Computed values

| formula | symmetry | system | theory | remark | result | lab value |
|---|---|---|---|---|---|---|
| AlSiCN | No. 156 | - | DFT-HSE06 | - | formation energy -0.86 eV per atom | - |
| rhombohedral Sb | R-3m | - | DFT-r2SCAN | - | net magnetic moment 0.00 μB per atom | - |
| zinc-blende CdSe | F-43m | (110) surface | HSE06, as a correction to r²SCAN+rVV10 | - | ionisation energy by HSE06 6.21 eV; electron affinity by HSE06 at the most stable face 4.63 eV | CdSe (wurtzite, P63mc): ionisation energy 6.62 eV ((110) face, photothreshold), electron affinity 4.95 eV (300 K) |
| WMn₂B₄ (110) | No. 71 | - | DFT-r2SCAN | - | work function 4.73 eV | - |
| KV₃O₇ | No. 12 | - | r²SCAN+U | the magnetic order is undecided | net magnetic moment 0.18 μB per atom | - |
| defect chalcopyrite HgGa₂Se₄ | - | - | DFT-HSE06 | - | calculated band gap 1.86 eV | band gap 1.95 eV (defect chalcopyrite, 298 K) |
| Cd₄Te₃S | No. 215 | - | r²SCAN+rVV10 | - | bulk modulus 47 GPa | - |
| Hf₂ZrO | No. 9 | - | DFT-r2SCAN | - | net magnetic moment 0.00 μB per atom | - |
| GaAl₃As₄ | No. 121 | - | r²SCAN+rVV10 | - | net magnetic moment 0.00 μB per atom | - |
| Zr₂Rh₅Al | No. 55 | - | DFT-r2SCAN | - | volume 15.3 Å³ per atom | - |
| MgBeSi2P4 | I-4 | Mo on Mg's site | the study of a defect in HSE06 (with r²SCAN's lattice and size correction) | - | defect's donor level by HSE06, below the conduction-band bottom 0.81 eV; defect's deepest level by HSE06, from the nearer band edge 0.81 eV | - |
| Ni6InSi | P4/mmm | (111) surface, no spin | DFT (LDA) | - | work function 4.88 eV | - |
| K₂Dy₄Cu₄Se₉ | No. 12 | - | DFT-r2SCAN | 4f levels left out | calculated band gap 0.94 eV | - |
| Y₄MgN₃ | No. 194 | - | DFT-r2SCAN | - | density 4.77 g/cm³; energy above competing phases 47 meV/atom; cohesive energy 5.52 eV/atom; states at Fermi level 0.31 per eV per atom | - |
| La₂InN | No. 194 | - | DFT-r2SCAN | - | density 6.56 g/cm³; energy above competing phases 165 meV/atom; cohesive energy 4.71 eV/atom; states at Fermi level 0.59 per eV per atom | - |
| CaPd2O4 | I41/a | - | DFT-r2SCAN | - | shear modulus 35 GPa; Young's modulus 94 GPa | - |
| Sr6HfO8 | Fm-3m | (111) surface | DFT-r2SCAN | - | surface energy 1.25 J/m² | - |
| La3SbO7 | Cmcm | (101) surface | the study of adsorption in HSE06 (starting from r²SCAN's structures) | - | adsorption energy of OH by HSE06 0.52 eV | - |
| V₂FeSi | No. 40 | - | DFT-r2SCAN | - | largest atomic moment 1.73 μB; magnetisation 0.00 T; size of the spin polarisation at Fermi level 0.00 %; lead of parallel spins over the best other order -20 meV per magnetic atom | - |
| Hf₃As | No. 15 | - | DFT-r2SCAN | - | shear modulus 75 GPa; Young's modulus 191 GPa | - |
| corundum-type Ti₂O₃ | - | - | DFT-r2SCAN | - | shear modulus 97 GPa; Young's modulus 254 GPa | shear modulus 94.5 GPa |
| TaCoB | P-62m | - | DFT-r2SCAN | - | volume 10.9 Å³ per atom | - |
| Ba₂PbGeO₅ | No. 4 | - | G0W0 with spin-orbit coupling | - | calculated band gap 4.26 eV | - |
| TaIr₃Al₂ (102) | No. 123 | - | DFT-r2SCAN | - | surface energy 2.71 J/m² | - |
| Ca₂SiO₄ | No. 74 | - | r²SCAN+rVV10 | - | shear modulus 66 GPa; Young's modulus 170 GPa | Ca2SiO4 (phase not stated): Young's modulus 140 GPa |
| Ti₅Mn₄Cu | No. 123 | - | DFT-r2SCAN | - | elongation of the equilibrium shape 1; flatness of the equilibrium shape 1.06 | - |
| TlLaTiO₄ | No. 129 | - | r²SCAN+rVV10 | - | density 7.26 g/cm³; energy above competing phases 27 meV/atom; cohesive energy 6.28 eV/atom | - |
| Sr₂₃CaHf₄O₃₂ | No. 65 | - | r²SCAN0 | - | net magnetic moment 0.00 μB per atom | - |
| ZnGa₂SiAs₄ | No. 121 | gap: HSE06, wavelength: 589, thickness: 500 | r²SCAN with independent particles and HSE06's gap | - | spread of the onset of absorption between polarisations 0.06 eV; absorption coefficient at 589 nm 2.99 per μm; limiting solar efficiency of a film 500 nm thick 25.4 %; electronic permittivity by independent particles 10.44 | - |
| Sc2Zr3O9 | C2/m | - | r²SCAN+rVV10 | - | density 4.46 g/cm³; energy above competing phases 345 meV/atom; cohesive energy 7.21 eV/atom | - |
| YTi15S32 | R-3m | - | r²SCANh | - | density 3.15 g/cm³; energy above competing phases 46 meV/atom | - |
| LiTiNbO₅ | No. 62 | - | DFT-HSE06 | - | calculated least direct gap 4.44 eV | - |